Simulation summary

r²SCAN gives FeCoSi (space group P-62m) a nearest-neighbour bond length d(Co–Si) of 2.24 angstrom and a nearest-neighbour bond length d(Fe–Si) of 2.45 angstrom.

r²SCAN+U gives KLiNp2Cl8 (space group P-1) an absolute difference between majority- and minority-spin VBM energies of 2.02 eV and an energy separation between the spin-up and spin-down conduction band minima of 0.75 eV.

r²SCAN predicts that AgPtSr₅ (space group P2₁/m, no. 11) has a formation energy per atom of -0.36 eV atom⁻¹.

r²SCAN gives PtSbSi (space group P2₁/c, no. 14) an electron m* at 11° relative to [101] of 0.21 m_e, an electron m* at 11° relative to [10−1] of 0.57 m_e and a conduction-band effective mass along b of 0.69 m_e.

r²SCAN gives B₄C₄V₇ (space group Immm, no. 71) an atomic volume of 8.7 Å3/atom.

r²SCAN + spin-orbit coupling gives Cs₂S₂SeV (space group C2/m, no. 12) a SOC-corrected r2SCAN band gap of 0.91 eV.

HSE gives Cs₂S₂SeTi (space group Cmcm, no. 63) a theoretical min. direct gap of 2.18 eV and a theoretical E_g (with SOC) of 2.18 eV.

r²SCAN predicts that La2Ni5Ga4 (space group Fmmm) has an elastic modulus c44 of 45.1 GPa, an elastic modulus c55 of 69.1 GPa and an elastic modulus c66 of 24.1 GPa.

r²SCAN gives LaRhZr (space group P4/nmm, no. 129) a nearest-neighbour bond length d(Zr–Rh) of 2.69 angstrom and a nearest-neighbour bond length d(La–Rh) of 2.81 angstrom.

r²SCAN gives Eu2GeOsO8 (space group C2) a formation energy per atom of -2.22 eV atom⁻¹.

r²SCAN+rVV10 predicts that Cd₄KP₂Sb (space group R-3m, no. 166) has a density of states at the Fermi energy including spin-orbit interaction of 0.002 per eV per atom.

r²SCAN+rVV10 gives BaNpS₃ (space group Pnma, no. 62) a DOS effective mass m_d* of the conduction band of 2.3 m_e, an electron effective density of states (Nc) at room temperature of 8.5e+19 per cm³, an energy separation to the next conduction band of the same spin of 0.00 eV, an opposite-spin CB edge relative to the overall CB minimum of 0.96 eV, a hole effective mass m_p* of 2.4 m_e and a hole DOS effective mass of 2.0 m_e.